DFT results

(001)-oriented tetragonal BaTiO3 film (P4mm) sandwiched between shorted oxygen-terminated RuO2(110) electrodes, 11 cation planes thick, ending in TiO2, rutile RuO2 strained to fit the film, abrupt single-domain model, at the interface that the polarization points toward
functional: r²SCAN+rVV10
remark: not checked against measurements
areal number density of film Ti to electrode Ru contacts: 15.3 per nm²
smallest interatomic separation between film-side Ti and electrode-side Ru: 2.99 Å
average Ti(film)–Ru(electrode) contact distance: 3.31 Å